Y2WMoN6 (Pc, monoclinic) was studied in r2SCAN, where its volumetric mass density equals 7.43 g/cm3 and its cohesive energy per atom equals 6.19 eV/atom. BaB2O4 (C2, monoclinic) was studied in r2SCAN, where its volumetric mass density equals 3.75 g/cm3, its energy relative to competing phases equals 15 meV per atom and its cohesive energy per atom equals 6.56 eV/atom. As measured, BaB2O4 (β, R3c) has a density of 3.85 g/cm³ (single crystal). CoFe2F6 (C2/m) was studied in r2SCAN+U, where its volumetric mass density equals 4.45 g/cm3 and its energy relative to competing phases equals 52 meV per atom. Within r2SCAN, CaCrF4 (P4/mcc, tetragonal) is found to have a volumetric mass density of 3.36 g/cm3, an energy relative to competing phases of 129 meV per atom and a cohesive energy per atom of 4.89 eV/atom. C15 TaCo2 was studied in r2SCAN, where its volumetric mass density equals 12.89 g/cm3, its energy relative to competing phases equals 34 meV per atom, its cohesive energy per atom equals 5.91 eV/atom and its electronic density of states at the Fermi level N(EF) equals 0.68 per eV per atom. As measured, TaCo2 (α, MgZn2 type, P63/mmc) has a density of 12.73 g/cm³ (X-ray density, X-ray diffraction). KTb(SO4)2 (P-3m1, trigonal) was studied in r2SCAN, where its volumetric mass density equals 3.33 g/cm3 and its energy relative to competing phases equals 36 meV per atom. U2O3Cl4 (C2/m, monoclinic) was studied in r2SCAN+rVV10, where its volumetric mass density equals 5.43 g/cm3, its energy relative to competing phases equals -25 meV per atom and its cohesive energy per atom equals 5.62 eV/atom. Within r2SCAN, gamma′-Ni3Al (Pm-3m) is found to have a volumetric mass density of 7.69 g/cm3, an energy relative to competing phases of -39 meV per atom, a cohesive energy per atom of 4.81 eV/atom and an electronic density of states at the Fermi level N(EF) of 0.51 per eV per atom. Measurements on it find a density of 7.5 g/cm³ and a cohesive energy of 4.62 eV per atom (L1_2). LiV2O5 (P2_1/m, monoclinic) was studied in r2SCAN+U, where its volumetric mass density equals 2.96 g/cm3 and its energy relative to competing phases equals 72 meV per atom. Within PBEsol, Ba5Bi2O9Br2 (R32, rhombohedral) is found to have a volumetric mass density of 5.81 g/cm3. SrCaSn (Pnma, orthorhombic) was studied in r2SCAN, where its volumetric mass density equals 3.90 g/cm3, its energy relative to competing phases equals -36 meV per atom and its cohesive energy per atom equals 3.19 eV/atom. NaEuBO3 (C2/c, monoclinic) was studied in r2SCAN, where its volumetric mass density equals 5.33 g/cm3, its energy relative to competing phases equals 5 meV per atom and its cohesive energy per atom equals 5.70 eV/atom. Within r2SCAN, ThPS (P4/nmm) is found to have a volumetric mass density of 7.55 g/cm3, an energy relative to competing phases of 24 meV per atom, a cohesive energy per atom of 5.86 eV/atom and an electronic density of states at the Fermi level N(EF) of 0.31 per eV per atom. BaFe2O4 (I-4, tetragonal) was studied in PBE, where its volumetric mass density equals 4.25 g/cm3, its energy relative to competing phases equals 36 meV per atom and its cohesive energy per atom equals 5.28 eV/atom. Experiment gives BaFe2O4 (hexagonal, P63/mmc) a density of 4.78 g/cm³ (298 K, X-ray). Within r2SCAN, Sr2ReTcO6 (I4/m) is found to have a volumetric mass density of 7.42 g/cm3, an energy relative to competing phases of 26 meV per atom and a cohesive energy per atom of 5.82 eV/atom. Sr3CoO5 (R3m, rhombohedral) was studied in r2SCAN+U, where its volumetric mass density equals 4.85 g/cm3 and its energy relative to competing phases equals 58 meV per atom. CaRu2Ge2 (I4/mmm, tetragonal) was studied in r2SCAN, where its volumetric mass density equals 7.13 g/cm3, its energy relative to competing phases equals -78 meV per atom, its cohesive energy per atom equals 5.05 eV/atom and its electronic density of states at the Fermi level N(EF) equals 0.38 per eV per atom. Within r2SCAN, Ca2InN (Cmcm, orthorhombic) is found to have a volumetric mass density of 3.95 g/cm3, an energy relative to competing phases of -19 meV per atom, a cohesive energy per atom of 3.68 eV/atom and an electronic density of states at the Fermi level N(EF) of 0.28 per eV per atom. Measurements on Ca2InN (orthorhombic) find a density of 3.915 g/cm³ (single crystal, 160 K, X-ray density from lattice parameters). Within PBE, NaClO4 (Cmcm, orthorhombic) is found to have a volumetric mass density of 2.20 g/cm3, an energy relative to competing phases of 59 meV per atom and a cohesive energy per atom of 3.06 eV/atom. Measurements on it find a density of 2.48 g/cm³ (orthorhombic, single crystal) and a cohesive energy of 2.818 eV per atom. Pt2C2O2Cl3 (P-1, triclinic) was studied in r2SCAN+D4, where its volumetric mass density equals 5.03 g/cm3 and its energy relative to competing phases equals 77 meV per atom. YRhPtSi2 (P4/nmm, tetragonal) was studied in r2SCAN, where its volumetric mass density equals 8.79 g/cm3, its energy relative to competing phases equals -12 meV per atom, its cohesive energy per atom equals 6.12 eV/atom and its electronic density of states at the Fermi level N(EF) equals 0.30 per eV per atom. AgAuF6 (P2_1/c, monoclinic) was studied in r2SCAN+rVV10, where its volumetric mass density equals 5.74 g/cm3, its energy relative to competing phases equals 15 meV per atom and its cohesive energy per atom equals 2.73 eV/atom. Within r2SCAN, YCrSe3 (Pnma, orthorhombic) is found to have a volumetric mass density of 5.69 g/cm3 and a cohesive energy per atom of 4.51 eV/atom. Ce2MgNi2 (P4/mbm) was studied in r2SCAN, where its volumetric mass density equals 6.88 g/cm3, its cohesive energy per atom equals 4.04 eV/atom and its electronic density of states at the Fermi level N(EF) equals 1.28 per eV per atom.